Simulation summary

Task: estimate the GFN1-xTB (tight binding) result for hexagonal Mo3ReS8 (P-6m2, #187) (external pressure of 2 GPa) (remark: doubtful: it relaxed to a cell whose proportions differ from the given one's by over 8%).
Answer: density of states within about 0.4 eV of the Fermi level 0.213 states/eV per atom

Q: What does PBE give for orthorhombic cadmium germanium arsenide (CdGeAs2) (Amm2, #38) (+2% (001) biaxial strain, out-of-plane dimension fixed)?
A: The density of states within about 0.4 eV of the Fermi level is 0.308 states/eV per atom, the energy relative to the unstrained cell is 6.784 meV/atom and the mean in-plane stress, positive in tension is 1.929 GPa.

Q: What does r²SCAN give for monoclinic HfZrTi4N6 (C2/m, #12) (+1.6% [001] uniaxial strain)?
A: The density of states within about 0.4 eV of the Fermi level is 0.376 states/eV per atom, the energy relative to the unstrained cell is 3.309 meV/atom and the uniaxial stress, positive in tension is 6.422 GPa.

Q: What does r²SCAN give for orthorhombic HfW3S4O4 (Cmmm, #65)?
A: The density of states within about 0.4 eV of the Fermi level is 0.362 states/eV per atom.

Task: estimate the PBE result for monoclinic YInGaP3 (C2/m, #12).
Answer: density of states within about 0.4 eV of the Fermi level 0.366 states/eV per atom

Q: What does PBEsol give for monoclinic Ba3SrCo4O12 (Pm, #6) (ferromagnetically ordered)?
A: The density of states within about 0.4 eV of the Fermi level is 0.440 states/eV per atom, the spin polarisation near the Fermi level is -74.05 % and the largest spin moment on one atom is 0.770 μB.

Task: estimate the PBEsol result for monoclinic Ti6CN5 (P2/m, #10) (+0.8% biaxial strain parallel to (001)).
Answer: density of states within about 0.4 eV of the Fermi level 0.385 states/eV per atom, energy relative to the unstrained cell 2.176 meV/atom and mean in-plane stress, positive in tension 4.653 GPa

Q: What does LDA give for NbSiC2 (P3m1)?
A: The density of states within about 0.4 eV of the Fermi level is 0.246 states/eV per atom.

Q: What does PBEsol give for monoclinic ZrTi5N6 (C2/m, #12) (-1% biaxial strain parallel to (001))?
A: The density of states within about 0.4 eV of the Fermi level is 0.415 states/eV per atom.

Q: What does PBE give for rhombohedral Ba3RuMn2O9 (R3m, #160)?
A: The density of states within about 0.4 eV of the Fermi level is 0.288 states/eV per atom, the spin polarisation near the Fermi level is -70.33 % and the largest spin moment on one atom is 2.506 μB.

Task: estimate the PBEsol result for Hf3SiNb2N6 (P-3m1) (+1.5% uniaxial strain along [11-20]).
Answer: density of states within about 0.4 eV of the Fermi level 0.334 states/eV per atom, energy relative to the unstrained cell 1.939 meV/atom and uniaxial stress, positive in tension 3.720 GPa

Q: What does GFN1-xTB (tight binding) give for Chevrel-phase NaMo6Se8 (+1.2% biaxial strain parallel to (0001))?
A: The density of states within about 0.4 eV of the Fermi level is 0.965 states/eV per atom, the energy relative to the unstrained cell is 2.355 meV/atom and the mean in-plane stress, positive in tension is 1.129 GPa.

Task: estimate the PBEsol result for cubic Hf4Co7Ge6 (Im-3m, #229) (applied [110]–[001] shear of +4.5%).
Answer: density of states within about 0.4 eV of the Fermi level 0.451 states/eV per atom, energy relative to the unstrained cell 11.37 meV/atom and shear stress 5.915 GPa

Q: What does LDA give for rhombohedral Pb3SiS8 (R-3m, #166) (+0.8% biaxial strain parallel to (0001))?
A: The density of states within about 0.4 eV of the Fermi level is 0.339 states/eV per atom, the energy relative to the unstrained cell is 0.426 meV/atom and the mean in-plane stress, positive in tension is 0.432 GPa.

Q: What does PBE give for cubic ZnMn2Se4 (Fd-3m, #227) (+2.4% (001) biaxial strain, out-of-plane dimension fixed)?
A: The density of states within about 0.4 eV of the Fermi level is 0.415 states/eV per atom, the spin polarisation near the Fermi level is 77.15 %, the largest spin moment on one atom is 3.833 μB, the energy relative to the unstrained cell is 9.167 meV/atom and the mean in-plane stress, positive in tension is 2.743 GPa.

Q: What does PBE give for ZnMn2Te4 (Fd-3m) (+0.8% biaxial strain in the (110) plane)?
A: The density of states within about 0.4 eV of the Fermi level is 0.472 states/eV per atom, the spin polarisation near the Fermi level is 44.95 %, the largest spin moment on one atom is 3.699 μB, the energy relative to the unstrained cell is 0.579 meV/atom and the mean in-plane stress, positive in tension is 0.600 GPa.

Q: What does BLYP give for tetragonal VTaO4 (I41md, #109)?
A: The density of states within about 0.4 eV of the Fermi level is 0.352 states/eV per atom, the spin polarisation near the Fermi level is 99.68 % and the largest spin moment on one atom is 1.475 μB.

Q: What does r²SCAN give for Ti3NiSi8 (Cmmm)?
A: The density of states within about 0.4 eV of the Fermi level is 0.411 states/eV per atom.

Task: estimate the optB88-vdW result for trigonal Ta2HfNbCo6Ge2 (P3m1, #156).
Answer: density of states within about 0.4 eV of the Fermi level 1.094 states/eV per atom

Q: What does SCAN give for monoclinic ZrTi3Ge4Si4 (C2, #5)?
A: The density of states within about 0.4 eV of the Fermi level is 0.347 states/eV per atom.

Q: What does PBEsol give for tetragonal HfTa3O8 (P-4m2, #115) (in the unit cell of HfZr3O8) (remark: doubtful)?
A: The density of states within about 0.4 eV of the Fermi level is 0.766 states/eV per atom.

Task: estimate the PBEsol result for spinel copper cobalt sulfide (external pressure of 5 GPa).
Answer: density of states within about 0.4 eV of the Fermi level 0.437 states/eV per atom

Task: estimate the PW91 result for hexagonal LaFe3Si2 (P6/mmm, #191) (magnetic moments reversed on every other (0001) plane).
Answer: density of states within about 0.4 eV of the Fermi level 0.935 states/eV per atom and largest spin moment on one atom 1.550 μB

Task: estimate the PBEsol result for orthorhombic dinickel silicide.
Answer: density of states within about 0.4 eV of the Fermi level 0.414 states/eV per atom

Q: What does PBE give for orthorhombic NbZr3O8 (Pmmm, #47) (remark: doubtful)?
A: The density of states within about 0.4 eV of the Fermi level is 0.329 states/eV per atom.

Q: What does LDA give for Pt6Si5 (P21/m)?
A: The density of states within about 0.4 eV of the Fermi level is 0.175 states/eV per atom.

Q: What does PBE give for InWO3 (Pm-3m) (started as Pm-3m) (remark: doubtful)?
A: The density of states within about 0.4 eV of the Fermi level is 0.264 states/eV per atom.

Q: What does PBE+D3(BJ) give for orthorhombic tantalum ditelluride (TaTe2) (Cmce, #64) (in the unit cell of ReTe2)?
A: The density of states within about 0.4 eV of the Fermi level is 0.598 states/eV per atom.

Task: estimate the rev-vdW-DF2 result for monoclinic TiMoTe4 (C2/m, #12) (-1% [010] uniaxial strain).
Answer: density of states within about 0.4 eV of the Fermi level 0.742 states/eV per atom, energy relative to the unstrained cell 0.720 meV/atom and uniaxial stress, positive in tension -0.694 GPa

Q: What does rVV10 give for trigonal Mo3ReS7Te (P3m1, #156)?
A: The density of states within about 0.4 eV of the Fermi level is 0.197 states/eV per atom.

Q: What does PW91 give for body-centered cubic lithium (input structure in space group I-43d)?
A: The density of states within about 0.4 eV of the Fermi level is 0.476 states/eV per atom and the energy relative to the bcc structure is 0.10 meV/atom.

Q: What does optB86b-vdW give for triclinic Sc2Nb2AuAg (P1, #1) (ordered P1 structure)?
A: The density of states within about 0.4 eV of the Fermi level is 0.802 states/eV per atom.